Simulation summary

Sr2Cd2SiGe (P4mm) / MACE-MPA-0 (machine-learned potential) / second-order elastic constant C<sub>44</sub> 23.12 GPa / Poisson's ratio from the Hill-averaged bulk and shear moduli 0.275 / polycrystalline longitudinal sound velocity 3.779 km s⁻¹ / shear sound speed (polycrystalline) 2.106 km s⁻¹ / Debye characteristic temperature from elastic data 234.1 K
In<sub>3</sub>GaAl<sub>2</sub>N<sub>6</sub> (P3m1) / PET-OMAD-S (machine-learned potential) / second-order elastic constant C<sub>44</sub> 57.75 GPa / Poisson's ratio from the Hill-averaged bulk and shear moduli 0.305 / Vickers hardness H<sub>V</sub> from an empirical formula 10.57 GPa / polycrystalline longitudinal sound velocity 6.533 km s⁻¹ / shear sound speed (polycrystalline) 3.462 km s⁻¹ / Debye characteristic temperature from elastic data 488.8 K
In5GaAs6 (P31m) / PBEsol / second-order elastic constant C<sub>44</sub> 22.79 GPa / Poisson's ratio from the Hill-averaged bulk and shear moduli 0.293 / Vickers hardness H<sub>V</sub> from an empirical formula 4.162 GPa / polycrystalline longitudinal sound velocity 4.112 km s⁻¹ / shear sound speed (polycrystalline) 2.225 km s⁻¹ / Debye characteristic temperature from elastic data 245.9 K
Fr<sub>3</sub>OI (P6<sub>3</sub>/mmc) / PET-MAD-S 1.6+D3(BJ) (machine-learned potential) / second-order elastic constant C<sub>44</sub> 1.70 GPa / Poisson's ratio from the Hill-averaged bulk and shear moduli 0.316 / polycrystalline longitudinal sound velocity 1.600 km s⁻¹ / shear sound speed (polycrystalline) 0.831 km s⁻¹ / Debye characteristic temperature from elastic data 79.20 K
PdAl2 (P-62m) / MACE-MPA-0 (machine-learned potential) / second-order elastic constant C<sub>44</sub> 40.36 GPa / Poisson's ratio from the Hill-averaged bulk and shear moduli 0.345 / polycrystalline longitudinal sound velocity 5.587 km s⁻¹ / shear sound speed (polycrystalline) 2.715 km s⁻¹ / Debye characteristic temperature from elastic data 364.9 K
AgCuTl2Te4 (I-4) / PET-MAD-S 1.6 (machine-learned potential) / second-order elastic constant C<sub>44</sub> 20.99 GPa / Poisson's ratio from the Hill-averaged bulk and shear moduli 0.355 / polycrystalline longitudinal sound velocity 2.996 km s⁻¹ / shear sound speed (polycrystalline) 1.419 km s⁻¹ / Debye characteristic temperature from elastic data 147.9 K
BeZn<sub>3</sub>O<sub>4</sub> (P-4m2) / MACE-MPA-0+D3(BJ) (machine-learned potential) / second-order elastic constant C<sub>44</sub> 68.35 GPa / Poisson's ratio from the Hill-averaged bulk and shear moduli 0.341 / polycrystalline longitudinal sound velocity 6.411 km s⁻¹ / shear sound speed (polycrystalline) 3.151 km s⁻¹ / Debye characteristic temperature from elastic data 479.2 K
LaZrNi<sub>2</sub>Ge<sub>2</sub> (P-3m1) / SevenNet-0 (machine-learned potential) / second-order elastic constant C<sub>44</sub> 34.77 GPa / Poisson's ratio from the Hill-averaged bulk and shear moduli 0.356 / polycrystalline longitudinal sound velocity 4.571 km s⁻¹ / shear sound speed (polycrystalline) 2.159 km s⁻¹ / Debye characteristic temperature from elastic data 273.5 K
CsKZn<sub>2</sub>P<sub>2</sub> (P-3m1) / PET-OMat-S (machine-learned potential) / second-order elastic constant C<sub>44</sub> 12.95 GPa / Poisson's ratio from the Hill-averaged bulk and shear moduli 0.232 / polycrystalline longitudinal sound velocity 4.198 km s⁻¹ / shear sound speed (polycrystalline) 2.481 km s⁻¹ / Debye characteristic temperature from elastic data 272.6 K
Cu<sub>8</sub>SF<sub>6</sub> (R-3) / PBEsol / second-order elastic constant C<sub>44</sub> 8.86 GPa / Poisson's ratio from the Hill-averaged bulk and shear moduli 0.459 / polycrystalline longitudinal sound velocity 3.530 km s⁻¹ / shear sound speed (polycrystalline) 0.969 km s⁻¹ / Debye characteristic temperature from elastic data 144.1 K
Ti4PtCu (P4/mmm) / PET-OMat-S (machine-learned potential) / second-order elastic constant C<sub>44</sub> 89.85 GPa / Poisson's ratio from the Hill-averaged bulk and shear moduli 0.327 / polycrystalline longitudinal sound velocity 5.092 km s⁻¹ / shear sound speed (polycrystalline) 2.582 km s⁻¹ / Debye characteristic temperature from elastic data 343.3 K
MgSc<sub>2</sub>Ti (P4/mmm) / MACE-MPA-0 (machine-learned potential) (remark: doubtful: it relaxed to a cell whose proportions differ from the given one's by over 8%) / second-order elastic constant C<sub>44</sub> 51.78 GPa / Poisson's ratio from the Hill-averaged bulk and shear moduli 0.254 / polycrystalline longitudinal sound velocity 5.762 km s⁻¹ / shear sound speed (polycrystalline) 3.309 km s⁻¹ / Debye characteristic temperature from elastic data 390.3 K
Gd<sub>3</sub>ScO (Pm-3m) / HSE06 (remark: not the ground state) / second-order elastic constant C<sub>44</sub> 56.78 GPa / maximum local spin moment 7.268 Bohr magnetons / Poisson's ratio from the Hill-averaged bulk and shear moduli 0.246 / polycrystalline longitudinal sound velocity 4.151 km s⁻¹ / shear sound speed (polycrystalline) 2.410 km s⁻¹ / Debye characteristic temperature from elastic data 273.2 K
AgAuSn (F-43m) / PBEsol / second-order elastic constant C<sub>44</sub> 9.65 GPa / Drude ħω_p (rms average over x, y and z) 7.484 eV / orientationally averaged ρλ figure of merit 9.929 10⁻¹⁶ Ω m² / Poisson's ratio from the Hill-averaged bulk and shear moduli 0.463 / polycrystalline longitudinal sound velocity 3.032 km s⁻¹ / shear sound speed (polycrystalline) 0.794 km s⁻¹
Zr<sub>2</sub>CoRh (P4/mmm) / MACE-MPA-0 (machine-learned potential) / second-order elastic constant C<sub>44</sub> 31.95 GPa / Poisson's ratio from the Hill-averaged bulk and shear moduli 0.398 / polycrystalline longitudinal sound velocity 4.682 km s⁻¹ / shear sound speed (polycrystalline) 1.925 km s⁻¹ / Debye characteristic temperature from elastic data 251.4 K
Li<sub>6</sub>S<sub>2</sub>Se (I4/mmm) / PET-OMAD-S+D3(BJ) (machine-learned potential) / second-order elastic constant C<sub>44</sub> 35.43 GPa / Poisson's ratio from the Hill-averaged bulk and shear moduli 0.194 / polycrystalline longitudinal sound velocity 6.216 km s⁻¹ / shear sound speed (polycrystalline) 3.832 km s⁻¹ / Debye characteristic temperature from elastic data 511.7 K
La<sub>2</sub>InCu (Fm-3m) / PBEsol / second-order elastic constant C<sub>44</sub> 17.82 GPa / Poisson's ratio from the Hill-averaged bulk and shear moduli 0.398 / polycrystalline longitudinal sound velocity 3.134 km s⁻¹ / shear sound speed (polycrystalline) 1.292 km s⁻¹ / Debye characteristic temperature from elastic data 145.4 K
BaRuSb (P4/nmm) / MACE-MPA-0 (machine-learned potential) / second-order elastic constant C<sub>44</sub> 20.35 GPa / Poisson's ratio from the Hill-averaged bulk and shear moduli 0.207 / polycrystalline longitudinal sound velocity 3.069 km s⁻¹ / shear sound speed (polycrystalline) 1.865 km s⁻¹ / Debye characteristic temperature from elastic data 200.8 K
Ag<sub>2</sub>BeSiS<sub>4</sub> (I-4, tetragonal) / PET-OMAD-S (machine-learned potential) / second-order elastic constant C<sub>44</sub> 24.70 GPa / Poisson's ratio from the Hill-averaged bulk and shear moduli 0.361 / polycrystalline longitudinal sound velocity 5.014 km s⁻¹ / shear sound speed (polycrystalline) 2.340 km s⁻¹ / Debye characteristic temperature from elastic data 296.3 K
Ti2PtS4Se2 (P3m1) / HSE06+D3(BJ) / second-order elastic constant C<sub>44</sub> 24.14 GPa / Poisson's ratio from the Hill-averaged bulk and shear moduli 0.220
Au<sub>3</sub>Zn (P-6m2) / MACE-MPA-0 (machine-learned potential) / second-order elastic constant C<sub>44</sub> 28.48 GPa / Poisson's ratio from the Hill-averaged bulk and shear moduli 0.416 / polycrystalline longitudinal sound velocity 3.038 km s⁻¹ / shear sound speed (polycrystalline) 1.151 km s⁻¹ / Debye characteristic temperature from elastic data 150.1 K
NaKSeO<sub>4</sub> (I-4) / SevenNet-l3i5 (machine-learned potential) / second-order elastic constant C<sub>44</sub> 3.68 GPa / Poisson's ratio from the Hill-averaged bulk and shear moduli 0.392 / polycrystalline longitudinal sound velocity 3.668 km s⁻¹ / shear sound speed (polycrystalline) 1.547 km s⁻¹ / Debye characteristic temperature from elastic data 187.7 K
Sr2AlO4 (I4/mmm) / SevenNet-0 (machine-learned potential) / second-order elastic constant C<sub>44</sub> 47.66 GPa / Poisson's ratio from the Hill-averaged bulk and shear moduli 0.328 / polycrystalline longitudinal sound velocity 6.147 km s⁻¹ / shear sound speed (polycrystalline) 3.111 km s⁻¹ / Debye characteristic temperature from elastic data 438.6 K
MoPd3 (I4/mmm) / EAM (force field) / second-order elastic constant C<sub>44</sub> 55.18 GPa / Poisson's ratio from the Hill-averaged bulk and shear moduli 0.401 / polycrystalline longitudinal sound velocity 4.140 km s⁻¹ / shear sound speed (polycrystalline) 1.685 km s⁻¹ / Debye characteristic temperature from elastic data 227.5 K